BSb (space group F-43m), (110) surface, 3.7 Å film
functional: r2SCAN
mean distance to the nearest neighbour: 2.194 Å
distance between the film's outermost nuclei: 2.212 Å
shortest distance between two atoms: 2.194 Å

CdTe (cadmium telluride), slab model of the (10-10) surface, ~12 Å thick, outermost Te replaced by Se
functional: PBEsol
mean distance to the nearest neighbour: 2.691 Å
height between the outermost atoms: 9.129 Å
distance from a replaced site to the nearest atom of the rest of the film: 2.536 Å

CdHg4S5 (space group R3m), (11-20) surface, 4.1 Å film
functional: PBEsol
mean distance to the nearest neighbour: 2.450 Å
distance between the film's outermost nuclei: 2.465 Å
shortest distance between two atoms: 2.446 Å

ordered Zr0.5Ti0.5O2 (space group P2_1), (001) surface, 15.4 Å thick film
functional: r2SCAN
mean distance to the nearest neighbour: 1.977 Å
distance between the film's outermost nuclei: 14.49 Å
shortest distance between two atoms: 1.878 Å

KO3Cl phase II, (11-20) surface, 14.3 Å thick film
functional: r2SCAN
mean distance to the nearest neighbour: 1.755 Å
distance between the film's outermost nuclei: 13.24 Å
shortest distance between two atoms: 1.490 Å

CoFe, (010) film, about 8 Å thick ({110} on the underlying cubic axes), with Mn for the outermost Fe
functional: PBEsol
mean distance to the nearest neighbour: 2.374 Å
height between the outermost atoms: 6.225 Å
distance from a replaced site to the nearest atom of the rest of the film: 2.425 Å

Ge6SiC (space group P3m1), (11-20) surface, 5.7 Å thick film
functional: PBEsol
mean distance to the nearest neighbour: 2.232 Å
distance between the film's outermost nuclei: 4.904 Å
shortest distance between two atoms: 1.501 Å

TiMoN2 (titanium molybdenum nitride) (space group P-6m2), (11-20) surface, 4.3 Å thick film
functional: PBEsol
mean distance to the nearest neighbour: 2.026 Å
distance between the film's outermost nuclei: 2.678 Å
shortest distance between two atoms: 1.983 Å

intermetallic AuCuSn2 (space group P-3m1), (10-10) surface, 3.7 Å thick film
functional: PBEsol
mean distance to the nearest neighbour: 2.611 Å
distance between the film's outermost nuclei: 1.885 Å
shortest distance between two atoms: 2.609 Å

SrSnP (space group P4/nmm), (100) surface, 4.3 Å film
functional: PBEsol
mean distance to the nearest neighbour: 2.589 Å
distance between the film's outermost nuclei: 2.077 Å
shortest distance between two atoms: 2.437 Å

Ag (space group R-3m), (0001) surface, 7.3 Å thick film
functional: PBE
mean distance to the nearest neighbour: 2.913 Å
distance between the film's outermost nuclei: 4.788 Å
shortest distance between two atoms: 2.913 Å

SiO2, (110) film, about 11 Å thick, with Se for the outermost O
functional: PBEsol
mean distance to the nearest neighbour: 1.672 Å
height between the outermost atoms: 11.52 Å
distance from a replaced site to the nearest atom of the rest of the film: 2.073 Å

MnSnCl6 (space group R3), sheet, 2 layers
functional: rev-vdW-DF2
mean distance to the nearest neighbour: 2.480 Å
height between the outermost atoms: 8.733 Å
mean spacing of the layers: 5.889 Å

SnGeTe2 (space group Cm), (010) surface, 6.4 Å film
functional: PBEsol
mean distance to the nearest neighbour: 2.752 Å
distance between the film's outermost nuclei: 4.285 Å
shortest distance between two atoms: 2.566 Å

Li2ZnGe (space group F-43m), (110) surface, 8.6 Å film
functional: PBEsol
mean distance to the nearest neighbour: 2.555 Å
distance between the film's outermost nuclei: 7.659 Å
shortest distance between two atoms: 2.489 Å

orthorhombic LaInO3 (space group Pnma), (001) surface, 5.8 Å thick film
functional: PBE
mean distance to the nearest neighbour: 2.145 Å
distance between the film's outermost nuclei: 4.607 Å
shortest distance between two atoms: 2.046 Å

intermetallic NiAgCu2 (space group P2_1/m), (010) surface, 4.0 Å thick film
functional: PBEsol
mean distance to the nearest neighbour: 2.436 Å
distance between the film's outermost nuclei: 2.933 Å
shortest distance between two atoms: 2.239 Å

Bi2Se3 (bismuth selenide) (space group Pnma), (100) surface, 11.7 Å thick film
functional: PBEsol
mean distance to the nearest neighbour: 2.769 Å
distance between the film's outermost nuclei: 11.25 Å
shortest distance between two atoms: 2.677 Å

Sb4AsTe4Br (space group Cm), free-standing 2D crystal, thickness of 2 layers
functional: PBE+D3(BJ)
mean distance to the nearest neighbour: 2.906 Å
height between the outermost atoms: 17.57 Å
mean spacing of the layers: 10.02 Å

Al3As2Sb (space group Imm2), (100) surface, 10.3 Å thick film
functional: PBEsol
mean distance to the nearest neighbour: 2.481 Å
distance between the film's outermost nuclei: 9.056 Å
shortest distance between two atoms: 2.425 Å

TaVC2 (tantalum vanadium carbide) (space group P4/mmm), (110) surface, 6.5 Å thick film
functional: PBEsol
mean distance to the nearest neighbour: 2.083 Å
distance between the film's outermost nuclei: 4.463 Å
shortest distance between two atoms: 1.964 Å

Sn3V2O8 (space group C2), sheet, 3 layers
functional: rev-vdW-DF2
mean distance to the nearest neighbour: 1.836 Å
height between the outermost atoms: 18.30 Å
mean spacing of the layers: 6.717 Å

Cd2ZnS2Se (space group Imm2), (010) surface, 8.3 Å thick film
functional: PBE
mean distance to the nearest neighbour: 2.453 Å
distance between the film's outermost nuclei: 6.710 Å
shortest distance between two atoms: 2.337 Å

15R-ZnS (space group R3m), (11-20) surface, 7.6 Å film
functional: PBEsol
mean distance to the nearest neighbour: 2.262 Å
distance between the film's outermost nuclei: 6.038 Å
shortest distance between two atoms: 2.237 Å